Mn5Ga6 (Immm), (001) surface, 11.8 Å film by GGA-PBEsol => γ_surf 1.6 J m⁻²
Ta3Ga2N (P4132), (001) surface, 5.2 Å film by r2SCAN+rVV10 => γ_surf 2.6 J m⁻²